Calculated properties

With PBEsol, we obtain for AlBAs2 [R3m] a bulk modulus K of 90 GPa.
Calculations on ZB gallium monoarsenide (+1.5% biaxial strain in the (001) plane) with PBEsol (remark: doubtful) yield a strain perpendicular to the (001) plane of -1.345 %.